| formula | symmetry | system | functional | result |
|---|---|---|---|---|
| Si2GeC | Cm | 8 GPa | PBE+D3 | density of states within about 0.2 eV of the Fermi energy 0.147 states/eV per atom |
| Ge3SiO8 | C2/m | - | rigid-ion Morse (force field) | energy relative to the P2/m ordering 0.947 meV atom⁻¹ |
| Ba2SrTi3O9 | P-3m1 | - | rigid-ion Morse (force field) | Hill shear modulus 89.52 GPa; Young's modulus E in the Hill approximation 227.3 GPa; C11 311.1 GPa; C12 104.0 GPa; C13 78.62 GPa; C33 334.9 GPa |
| HfTa2CN2 | P3m1 | - | r2SCAN meta-GGA | ΔEf -1.2 eV per atom |
| Ba2ZrSnO6 | P4/mmm | biaxially strained by -1.2% in the (001) plane | MACE-MPA-0 (machine-learned potential) | V/N 15 Å³/atom |
| MgZnO2 | Cm | +1% uniaxial strain along [100] | DFT (PBE) | V/N 12 Å³/atom |
| Ga3AlP2As2 | Pmm2 | under uniaxial strain of +1% in the [001] direction | GFN1-xTB (tight binding) | V/N 23 Å³/atom |
| Sn2HfZrO6 | P4mm | - | DFT (PBE) | mh* (harmonic average over directions) 0.527 m_e |